Ti6HfNb2In3 (space group Cmmm), +2.4% biaxial strain in the (001) plane | TASK | density of states within about 0.4 eV of the Fermi level: 1.010 states/eV per atom
Co2PdPt (space group P4/mmm) | r²SCAN | density of states within about 0.4 eV of the Fermi level: 0.815 states/eV per atom | spin polarisation near the Fermi level: -66.81 % | highest zone-centre vibration of the computed cell: 251.6 cm⁻¹ | largest spin moment on one atom: 2.215 μB
vanadium zirconium titanium nitride VZr3Ti2N6 (space group P-3m1, #164) | HSE12 | density of states within about 0.4 eV of the Fermi level: 0.331 states/eV per atom
CrAu5 (space group Pmmm) | PBEsol+SOC | density of states within about 0.4 eV of the Fermi level: 0.435 states/eV per atom | largest spin moment on one atom: 3.572 μB | largest orbital moment on one atom, in size: 0.027 μB
Y2CoRh2Ge (space group C2/m) | BEEF-vdW | density of states within about 0.4 eV of the Fermi level: 0.785 states/eV per atom | highest zone-centre vibration of the computed cell: 276.2 cm⁻¹
Ti-Au-In-Pb compound Ti6Au4InPb (space group I4/mmm, #139) | r²SCAN (remark: doubtful: the cells may be in different spin or electronic states, so their differences needn't come from the stated change) | density of states within about 0.4 eV of the Fermi level: 1.052 states/eV per atom | highest zone-centre vibration of the computed cell: 249.8 cm⁻¹ | energy of mixing from Ti3Au2In and Ti3Au2Pb in the P4/mmm structure: 32.91 meV/atom
Al4Ba2Ga3InLa2 (space group I4mm, #107) | PBEsol | density of states within about 0.4 eV of the Fermi level: 0.728 states/eV per atom | shear modulus (Hill average): 21.57 GPa | Young's modulus (Hill average): 53.42 GPa | elastic constant C11: 86.15 GPa | elastic constant C12: 5.25 GPa | elastic constant C13: 23.44 GPa
V-Cu compound VCu2 (space group Cmcm, #63), lattice parameters set to VAu2 values | PBEsol | density of states within about 0.4 eV of the Fermi level: 0.991 states/eV per atom | highest zone-centre vibration of the computed cell: 159.4 cm⁻¹ | largest spin moment on one atom: 2.170 μB
SrIrGe3 (space group Fmm2) | PBEsol | density of states within about 0.4 eV of the Fermi level: 0.367 states/eV per atom | highest zone-centre vibration of the computed cell: 256.9 cm⁻¹
SrCu2Si2 (space group Fmmm) | TPSS | density of states within about 0.4 eV of the Fermi level: 0.338 states/eV per atom
zirconium nickel oxide Zr3NiO (space group Cmcm, #63) | AM05 | density of states within about 0.4 eV of the Fermi level: 0.712 states/eV per atom
SiSe2 (space group Pa-3) | MS1 | density of states within about 0.4 eV of the Fermi level: 0.307 states/eV per atom
titanium tantalum carbide TiTa2C3 (space group C2/m, #12) | PBEsol | density of states within about 0.4 eV of the Fermi level: 0.302 states/eV per atom
tellurium (Te) (space group Cmmm, #65) | LDA | density of states within about 0.4 eV of the Fermi level: 0.591 states/eV per atom
Al3Fe3Pt2RuTi3 (space group Imm2, #44) | PBEsol | density of states within about 0.4 eV of the Fermi level: 0.473 states/eV per atom | spin polarisation near the Fermi level: 21.53 % | shear modulus (Hill average): 95.41 GPa | Young's modulus (Hill average): 248.8 GPa | highest zone-centre vibration of the computed cell: 360.9 cm⁻¹ | largest spin moment on one atom: 0.536 μB
Na2Pd3 (space group C2/m) | SOGGA | density of states within about 0.4 eV of the Fermi level: 0.764 states/eV per atom